At the HSE06 level, Pt8SeS7 (P1) (+1.6% uniaxial strain along [010], other dimensions held) shows a calculated electronic band gap of 1.18 eV.
At the SCAN+rVV10 level, orthorhombic TiGe (Cmmm) shows an atomic volume of 15.6 Å^3/atom.
At the PBEsol level, tetragonal AlCoIrMn (P4/nmm) (uniaxial [001] strain of +0.8%) shows an a of 4.132 Å, a c of 5.865 Å, a ρ of 11.05 g cm⁻³, an average nearest-neighbor distance of 2.522 Å, a d_min(Al–first shell) of 2.538 Å and a largest Al–ligand distance in the first coordination shell of 2.556 Å.
At the r2SCAN+D3(BJ) level, monoclinic C7H5P (Pc) (remark: doubtful) shows a hole effective mass m_h* harmonically averaged over directions of 2.600 m₀.
At the optB86b-vdW level, tetragonal Bi4CdPd3Sr2 (P-4m2) (remark: doubtful) shows a density of states within about 0.2 eV of the Fermi energy of 0.325 states/eV per atom.
According to r2SCAN, Ba2Pb2As2O (I4/mmm) (on the lattice of Ba2Ca2As2O) has an average nearest-neighbor distance of 2.751 Å and a mean distance between the lead site and the 2 closest atoms of 2.359 Å.
According to PBEsol, orthorhombic CaSr2BaS4 (Cmmm) ((001) biaxial strain, ε_∥ = -3%, ε_⊥ = 0) has a hole effective mass m_h* harmonically averaged over directions of 0.485 m₀, an energy relative to the unstrained structure of 21.74 meV/atom and a mean biaxial stress (tension positive) of -4.428 GPa.
At the HSE12s level, monoclinic PbBa2SrTe4 (P2/m) shows a calculated electronic band gap of 2.45 eV.
At the HSE06 level, tetragonal ScCd2CuTe4 (I-42m) (fixed CuCd2GaTe4 cell) shows an average nearest-neighbor distance of 2.656 Å and a mean distance between the scandium site and the 4 closest atoms of 2.768 Å.
According to r2SCAN+rVV10, monoclinic In2Pd4Ti3ZrSb2 (C2) has a calculated electronic band gap of 0.52 eV.
At the N12 level, hexagonal SnAgZr (P-62m) shows a calculated electronic band gap of 0.00 eV.
At the rSCAN level, tetragonal Cu2InSb (P4/mmm) (remark: doubtful: it includes the strain energy of another functional's geometry) shows a formation energy per atom of 0.21 eV/atom.
According to N12, vacancy-ordered double perovskite SnCs2I6 has a calculated electronic band gap of 0.31 eV.
At the HSE06 level, monoclinic Bi2Cd2MgCaBa2As2 (Cm) shows an average distance from the Bi site to its first coordination shell of 2.908 Å.
According to LDA, rhombohedral InSCl (R3m) has a G_Hill of 8.74 GPa, a modulus of elasticity (Hill average) of 23.92 GPa, a single-crystal elastic constant C11 of 67.25 GPa, a single-crystal elastic constant C12 of 22.23 GPa and a single-crystal elastic constant C13 of 16.01 GPa.
According to HSE06+BSE, urea phase IV (CH4N2O) has an E_b^exc of the direct-exciton ground state of 2.934 eV, an energy of the first bright exciton of 5.044 eV and a n at 589 nm including e–h interaction of 1.706.
According to HSE06, tetragonal Nb2TiCaO8 (I-4m2) has a calculated lowest direct band-gap energy E_dir of 3.370 eV and a median energy of optical transitions of 8.465 eV.
At the r2SCAN level, CoNi2In (I-4m2) shows a maximum local spin moment of 1.749 μB.
At the vdW-DF2 level, cubic FeNaRb2Br6 (Fm-3m) (remark: not the ground state) shows a maximum local spin moment of 3.829 μB.
According to r2SCAN+SOC, hexagonal GaV2Ge (P63/mmc) has a formation energy per atom of 0.08 eV/atom.
At the HSE06 level, trigonal Bi2S3 (P31c) (under biaxial strain of +1.6% in the (0001) plane) (remark: doubtful: two programs disagree under PBEsol) shows a largest S–ligand distance in the first coordination shell of 2.962 Å.
According to SOGGA, tetragonal Cu3Al2Co2 (I4mm) (remark: doubtful: it includes the strain energy of another functional's geometry) has a formation energy per atom of -0.16 eV/atom.
According to r2SCAN, rhombohedral NbTi2Hf2N5 (R-3m) has a density of states within about 0.2 eV of the Fermi energy of 0.344 states/eV per atom.
At the HSEsol level, CrV3P4 (Pm) (+1% biaxial strain in the (001) plane) shows a density of states within about 0.2 eV of the Fermi energy of 0.381 states/eV per atom, an energy relative to the unstrained structure of 2.415 meV/atom and a mean biaxial stress (tension positive) of 3.102 GPa.